DFT results

When a neutral V vacancy in MgVCo2 (P4/mmm) (32-atom cell, from the pure elements) is calculated with r2SCAN+rVV10 (remark: doubtful: it includes the strain energy of another functional's geometry), the formation energy E_f is 4.0 eV. We ran PBEsol on As substituting for Ag in alpha′-Ag3In (Pm-3m) (1 in 24) and found that its DOS within ~0.4 eV of E_F is 0.308 states/eV per atom. We ran r2SCAN on Mg on the Ti site in Ti2TaCo3 (P4/mmm, No. 123) (site fraction 1/8) (remark: doubtful: it relaxed to a cell whose proportions differ from the given one's by over 8%) and found that its DOS within ~0.4 eV of E_F is 0.542 states/eV per atom, its spin polarisation near the Fermi level is 68.78 %, its net spin magnetisation per cell is 13.46 μ_B and its largest on-site spin moment is 1.517 μ_B. When La4Pt4MgIn (P4/m, No. 83) is calculated with r2SCAN, the formation enthalpy is -1.1 eV/atom. When La substituting for Sr (next to 2 Mg and 5 Zn) in Sr4MgZn3 (Pmm2) (1 in 16) is calculated with MACE-MPA-0 (machine-learned potential) (remark: doubtful: it relaxed to a cell whose proportions differ from the given one's by over 8%), the substitution energy E_sub is 0.0 eV. We ran PBEsol on Li on the Fe site in L12 Fe3Ge (site fraction 1/24) and found that its DOS within ~0.4 eV of E_F is 0.885 states/eV per atom, its spin polarisation near the Fermi level is -50.92 %, its net spin magnetisation per cell is 47.13 μ_B and its largest on-site spin moment is 2.172 μ_B. We ran PBEsol on Ca2RhAgN (P4/mmm) and found that its DOS within ~0.4 eV of E_F is 0.378 states/eV per atom. We ran optB88-vdW on Bi on the Te site (site 2 of 3) in ordered W0.25Mo0.75Se1.25Te0.75 (Pm, No. 6) (site fraction 1/6) and found that its calculated largest energy gap near the Fermi level is 0.674 eV and its calculated energy gap between occupied and unoccupied states is 0.000 eV. We ran r2SCAN on a neutral missing I atom in ordered CuI0.75Cl0.25 (P-43m, No. 215) (32-atom simulation cell) (remark: doubtful: a reported test of magnetic order or of stability may not show what is said of it) and found that its mean outward relaxation of the nearest neighbours around the defect is 2.065 Å and its greatest distance moved by any host atom is 2.071 Å. We ran r2SCAN on As substituting for Co in TaCo2Al (Fm-3m) (1 in 16) and found that its substitution energy E_sub is 2.5 eV. We ran PET-OMat-S (machine-learned potential) on KAuCdS2 (P2/c) and found that its bulk modulus K is 19 GPa. We ran HSE06 on a neutral Nb-on-Al antisite in Nb2V3Al (R-3m) (24-atom cell) and found that its DOS within ~0.4 eV of E_F is 0.761 states/eV per atom.